[PET-OMAD-S (machine-learned potential)] SnPbGe2 (P-4m2): GH = 17.23 GPa, modulus of elasticity (Hill average) = 45.67 GPa, elastic tensor component C11 = 72.17 GPa, elastic tensor component C12 = 23.01 GPa, elastic tensor component C13 = 35.77 GPa, elastic tensor component C33 = 58.72 GPa
[DFT (PBEsol)] ordered Mg0.5Hg0.5SnAs2 (I-4): GH = 21.97 GPa, modulus of elasticity (Hill average) = 57.89 GPa, elastic tensor component C11 = 71.63 GPa, elastic tensor component C12 = 44.21 GPa, elastic tensor component C13 = 43.34 GPa, elastic tensor component C33 = 70.54 GPa
[SevenNet-0 (machine-learned potential)] Hf3TaNi2 (Fmm2): GH = 26.16 GPa, modulus of elasticity (Hill average) = 74.23 GPa, νH = 0.419, polycrystalline longitudinal elastic wave velocity vl = 3.744 km s⁻¹, aggregate shear-wave velocity VS = 1.400 km s⁻¹, Debye temperature ΘD from the average sound velocity = 182.9 K
[DFT (PBEsol)] SrSnF6 (P312): GH = 12.55 GPa, modulus of elasticity (Hill average) = 32.37 GPa, elastic tensor component C11 = 29.90 GPa, elastic tensor component C12 = 16.55 GPa, elastic tensor component C13 = 24.99 GPa
[PET-MAD-S 1.6 (machine-learned potential)] YLa2Al2 (Cmmm) (remark: doubtful: it relaxed to a cell whose proportions differ from the given one's by over 8%): GH = 18.26 GPa, modulus of elasticity (Hill average) = 47.71 GPa, νH = 0.306, polycrystalline longitudinal elastic wave velocity vl = 3.715 km s⁻¹, aggregate shear-wave velocity VS = 1.963 km s⁻¹, Debye temperature ΘD from the average sound velocity = 211.5 K
[PET-OMAD-S (machine-learned potential)] BaAs2P (C2/m): GH = 21.14 GPa, modulus of elasticity (Hill average) = 53.89 GPa, νH = 0.275, polycrystalline longitudinal elastic wave velocity vl = 3.665 km s⁻¹, aggregate shear-wave velocity VS = 2.042 km s⁻¹, Debye temperature ΘD from the average sound velocity = 228.4 K
[MACE-MPA-0 (machine-learned potential)] K2CdSnO4 (I-4) (remark: doubtful: it relaxed to a cell whose proportions differ from the given one's by over 8%): GH = 12.78 GPa, modulus of elasticity (Hill average) = 34.65 GPa, elastic tensor component C11 = 83.70 GPa, elastic tensor component C12 = 29.17 GPa, elastic tensor component C13 = 36.16 GPa, elastic tensor component C33 = 35.22 GPa
[MACE-MPA-0 (machine-learned potential)] MnCo7 (P4/mmm): GH = 90.18 GPa, modulus of elasticity (Hill average) = 229.4 GPa, highest zone-center phonon frequency of the computed cell = 226.6 cm-1, νH = 0.272, polycrystalline longitudinal elastic wave velocity vl = 5.729 km s⁻¹, aggregate shear-wave velocity VS = 3.206 km s⁻¹
[PET-MAD-S 1.6 (machine-learned potential)] Cs4Au2PBi (Amm2): GH = 5.81 GPa, modulus of elasticity (Hill average) = 15.55 GPa, νH = 0.338, polycrystalline longitudinal elastic wave velocity vl = 1.969 km s⁻¹, aggregate shear-wave velocity VS = 0.975 km s⁻¹, Debye temperature ΘD from the average sound velocity = 95.63 K
[DFT (PBEsol)] ordered Cd0.75Hg0.25S0.5Se0.5 (P3m1): GH = 15.44 GPa, modulus of elasticity (Hill average) = 42.41 GPa, elastic tensor component C11 = 77.31 GPa, elastic tensor component C12 = 48.02 GPa, elastic tensor component C13 = 41.01 GPa, elastic tensor component C33 = 86.77 GPa
[PET-MAD-S 1.6 (machine-learned potential)] PtCdAgZn (P4mm): GH = 26.53 GPa, modulus of elasticity (Hill average) = 72.85 GPa, elastic tensor component C11 = 144.6 GPa, elastic tensor component C12 = 65.06 GPa, elastic tensor component C13 = 87.25 GPa, elastic tensor component C33 = 99.37 GPa
[MACE-MPA-0 (machine-learned potential)] Ta8Ni3C (P422): GH = 65.85 GPa, modulus of elasticity (Hill average) = 180.8 GPa, elastic tensor component C11 = 348.9 GPa, elastic tensor component C12 = 234.7 GPa, elastic tensor component C13 = 184.4 GPa, elastic tensor component C33 = 270.6 GPa
[PET-OMat-S+D3(BJ) (machine-learned potential)] ordered BiSbSe0.5S0.5Te2 (P2/m): GH = 17.90 GPa, modulus of elasticity (Hill average) = 45.81 GPa, highest zone-center phonon frequency of the computed cell = 184.0 cm-1, E_mix (ref. BiSbSeTe2 and BiSbSTe2, both P2/m) = 4.930 meV per atom, νH = 0.280
[PET-OMAD-S+D3(BJ) (machine-learned potential)] ordered Cd0.2Mg0.4Zn0.4S0.4Te0.6 (Cm): GH = 17.23 GPa, modulus of elasticity (Hill average) = 46.56 GPa, highest zone-center phonon frequency of the computed cell = 364.8 cm-1, E_mix (ref. CdZn4S2Te3 and CdMg4S2Te3, both Cm) = 26.10 meV per atom, νH = 0.351, polycrystalline longitudinal elastic wave velocity vl = 3.991 km s⁻¹
[PET-OMAD-S (machine-learned potential)] RuRh2Al3 (P4/mmm): GH = 108.8 GPa, modulus of elasticity (Hill average) = 275.0 GPa, elastic tensor component C11 = 328.6 GPa, elastic tensor component C12 = 130.2 GPa, elastic tensor component C13 = 125.2 GPa, elastic tensor component C33 = 331.9 GPa
[PET-MAD-S 1.6+D3(BJ) (machine-learned potential)] ordered InP0.875As0.125 (F-43m): GH = 29.02 GPa, modulus of elasticity (Hill average) = 75.85 GPa, elastic tensor component C11 = 89.29 GPa, elastic tensor component C12 = 53.45 GPa, elastic tensor component C44 = 40.10 GPa, νH = 0.307
[DFT (PBEsol)] CaAlLaAg (P4mm): GH = 21.41 GPa, modulus of elasticity (Hill average) = 55.79 GPa, elastic tensor component C11 = 63.51 GPa, elastic tensor component C12 = 33.98 GPa, elastic tensor component C13 = 42.72 GPa, elastic tensor component C33 = 59.27 GPa
[MACE-MPA-0 (machine-learned potential)] Ga4Al3PAs6 (R3m): GH = 36.22 GPa, modulus of elasticity (Hill average) = 93.68 GPa, elastic tensor component C11 = 134.5 GPa, elastic tensor component C12 = 53.02 GPa, elastic tensor component C13 = 41.50 GPa, elastic tensor component C33 = 138.5 GPa
[PET-OMAD-S (machine-learned potential)] CaAg2In (Fm-3m): GH = 20.26 GPa, modulus of elasticity (Hill average) = 54.85 GPa, elastic tensor component C11 = 76.44 GPa, elastic tensor component C12 = 55.34 GPa, elastic tensor component C44 = 31.31 GPa, νH = 0.353
[PET-OMAD-S (machine-learned potential)] Ga2AlBN4 (P-42m): GH = 137.0 GPa, modulus of elasticity (Hill average) = 340.8 GPa, elastic tensor component C11 = 357.1 GPa, elastic tensor component C12 = 156.7 GPa, elastic tensor component C13 = 160.8 GPa, elastic tensor component C33 = 322.1 GPa
[PET-OMat-S (machine-learned potential)] KInW2O8 (P-3m1): GH = 17.30 GPa, modulus of elasticity (Hill average) = 43.64 GPa, elastic tensor component C11 = 81.74 GPa, elastic tensor component C12 = 36.46 GPa, elastic tensor component C13 = 12.64 GPa, elastic tensor component C33 = 30.67 GPa
[MACE-MPA-0 (machine-learned potential)] Zr2Fe2Sn (Cmmm): GH = 38.30 GPa, modulus of elasticity (Hill average) = 102.4 GPa, νH = 0.337, polycrystalline longitudinal elastic wave velocity vl = 4.541 km s⁻¹, aggregate shear-wave velocity VS = 2.254 km s⁻¹, Debye temperature ΘD from the average sound velocity = 286.4 K
[MACE-MPA-0 (machine-learned potential)] K2NaAs (F-43m): GH = 7.52 GPa, modulus of elasticity (Hill average) = 20.14 GPa, elastic tensor component C11 = 27.70 GPa, elastic tensor component C12 = 17.34 GPa, elastic tensor component C44 = 9.66 GPa, νH = 0.339
[PET-OMat-S (machine-learned potential)] ScTiCu4Al2 (P4/mmm): GH = 53.13 GPa, modulus of elasticity (Hill average) = 138.7 GPa, elastic tensor component C11 = 211.6 GPa, elastic tensor component C12 = 43.41 GPa, elastic tensor component C13 = 99.61 GPa, elastic tensor component C33 = 158.2 GPa
[PET-OMat-S (machine-learned potential)] Hg3ZnSe2Te2 (Pmm2): GH = 15.39 GPa, modulus of elasticity (Hill average) = 40.81 GPa, νH = 0.326, polycrystalline longitudinal elastic wave velocity vl = 2.911 km s⁻¹, aggregate shear-wave velocity VS = 1.478 km s⁻¹, Debye temperature ΘD from the average sound velocity = 155.6 K
[PET-OMat-S (machine-learned potential)] Sm6ZnCu2Al3 (Cmmm): GH = 23.24 GPa, modulus of elasticity (Hill average) = 61.41 GPa, highest zone-center phonon frequency of the computed cell = 239.2 cm-1, E_mix (ref. Sm2ZnAl and Sm2CuAl, both P4/mmm) = 2.090 meV per atom, νH = 0.321, polycrystalline longitudinal elastic wave velocity vl = 3.597 km s⁻¹
[PET-OMat-S (machine-learned potential)] Cu3AsSe4 (P-43m): GH = 16.69 GPa, modulus of elasticity (Hill average) = 46.07 GPa, elastic tensor component C11 = 79.80 GPa, elastic tensor component C12 = 56.32 GPa, elastic tensor component C44 = 21.13 GPa, highest zone-center phonon frequency of the computed cell = 201.7 cm-1 [lab value: Cu3AsSe4 (I-42m): shear modulus 25.2 GPa (298 K, ultrasound), Young's modulus 70 GPa (298 K)]
[HSE06 hybrid DFT] BaCdPb (P6_3/mmc): GH = 21.74 GPa, modulus of elasticity (Hill average) = 51.97 GPa, elastic tensor component C11 = 76.05 GPa, elastic tensor component C12 = 18.82 GPa, elastic tensor component C13 = 15.51 GPa, elastic tensor component C33 = 30.03 GPa
[DFT (PBEsol)] KSrRhF6 (P312): GH = 19.07 GPa, modulus of elasticity (Hill average) = 51.26 GPa, elastic tensor component C11 = 82.79 GPa, elastic tensor component C12 = 51.86 GPa, elastic tensor component C13 = 45.10 GPa
[PET-OMat-S (machine-learned potential)] Sc4In3N7 (R3m): GH = 108.6 GPa, modulus of elasticity (Hill average) = 271.1 GPa, elastic tensor component C11 = 351.7 GPa, elastic tensor component C12 = 104.0 GPa, elastic tensor component C13 = 88.67 GPa, elastic tensor component C33 = 344.5 GPa
[SevenNet-0 (machine-learned potential)] BaMnP (P4/nmm): GH = 12.90 GPa, modulus of elasticity (Hill average) = 33.34 GPa, elastic tensor component C11 = 71.76 GPa, elastic tensor component C12 = 20.87 GPa, elastic tensor component C13 = 10.04 GPa, elastic tensor component C33 = 34.14 GPa
[SevenNet-l3i5 (machine-learned potential)] Co2Ga3 (P-3m1): GH = 54.47 GPa, modulus of elasticity (Hill average) = 144.8 GPa, elastic tensor component C11 = 201.0 GPa, elastic tensor component C12 = 102.3 GPa, elastic tensor component C13 = 97.25 GPa, elastic tensor component C33 = 286.8 GPa